DFT results

1. InGaAlN3 in No. 156, -0.8% biaxial strain in the (0001) plane: DFT (PBE) strain energy 2.048 meV per atom, ⟨σ_∥⟩ (tension positive) -2.858 GPa
2. BeCdSSe in No. 156, -2.4% biaxial strain in the (0001) plane: PET-OMat-S (machine-learned potential) strain energy 7.685 meV per atom, ⟨σ_∥⟩ (tension positive) -2.454 GPa
3. indium phosphide (InP), +0.75% biaxial strain in the (001) plane: GFN1-xTB (tight binding) strain energy 0.697 meV per atom, ⟨σ_∥⟩ (tension positive) 0.571 GPa
4. ordered Ga0.25Al0.75N in No. 121, -4.5% biaxial strain in the (100) plane: DFT (PBE) strain energy 42.26 meV per atom, ⟨σ_∥⟩ (tension positive) -14.60 GPa